- Ta3W4B2 (space group No. 65): DFT (r2SCAN) bulk modulus 296 GPa